Task: estimate the WC result for Al2Ru2TaGe (space group No. 139) (remark: doubtful: it includes the strain energy of another functional's geometry).
Answer: energy of formation -0.42 eV/atom

Q: What does DFT (PBEsol) give for InAuAgBa2 (space group No. 44)?
A: The energy of formation is -0.48 eV/atom.